DFT results

r²SCAN+rVV10//rev-vdW-DF2 predicts that the reaction of adsorbed H$_2$ with adsorbed F to form adsorbed HF and adsorbed H on platinum (111) (remark: not checked against measurements) has a reaction energy (each species adsorbed separately) of -1.43 eV.